Computed values

Task: estimate the rVV10 result for tetragonal Pd2PtSn (P4/mmm, no. 123) (-3% (001) biaxial strain) (remark: without LO-TO splitting).
Answer: top optical phonon 207 cm-1